When triclinic ordered TaAs1.25P0.75 in P1, no. 1 is calculated with r²SCAN, the calculated density is 9.571 g/cm3, the mean distance to the closest neighbouring atom is 2.525 Å, the lattice parameter a is 4.896 Å, the b lattice parameter is 6.748 Å, the unit-cell edge length c is 6.918 Å and the avg. NN distance (P) is 2.431 Å.